Within r²SCAN, As2Sn2O7 (#227) is found to have a ρ of 6.168 g cm⁻³, a mean NN distance of 2.084 Å, a lattice parameter along the a axis of 10.24 Å and an avg. NN distance at the As site (8 neighbors) of 2.385 Å.
GaSb (Pa-3) was studied in PBEsol, where its ρ equals 6.118 g cm⁻³, its mean NN distance equals 2.642 Å, its lattice parameter along the a axis equals 7.464 Å and its shortest Ga nearest-neighbor distance equals 2.642 Å. In the lab, GaSb (zincblende, F-43m) shows a density of 5.614 g/cm³.